ZrNi₄Pt [No. 216]; r2SCAN meta-GGA; magnetisation 0.20 T; spin polarisation at Fermi level -48 %
MgRh₂Cu [No. 123]; r2SCAN meta-GGA; magnetisation 0.19 T; spin polarisation at Fermi level -13 %
Ni3Pt7 [P-1]; r2SCAN meta-GGA; magnetisation 0.43 T; spin polarisation at Fermi level -35 %
TiFe6Ge [P4/mmm]; r2SCAN meta-GGA; magnetisation 1.57 T; spin polarisation at Fermi level -43 %
Fe7Se8 [P3121]; r2SCAN meta-GGA; magnetisation 0.17 T [experiment: Fe7Se8 (NiAs type): saturation magnetisation 0.088 T]
FeRh₂Pt [No. 119]; r2SCAN meta-GGA; magnetisation 0.90 T; spin polarisation at Fermi level 23 %
Mg₂FeRh₄Sn [No. 123]; r2SCAN meta-GGA; magnetisation 0.46 T; spin polarisation at Fermi level -23 %
Sc₆PtGa₂ [No. 71]; r2SCAN meta-GGA; magnetisation 0.037 T; spin polarisation at Fermi level -9 %